DFT results

With r²SCAN, we obtain for the Ti-N pair (Ti on Al's site and interstitial N) in CuAl2 [I4/mcm] (θ phase structure, 96-site supercell, 4.54 Å apart, sharing no host neighbours, N beside 4 Al) a shortest N-Al distance of 1.89 Å.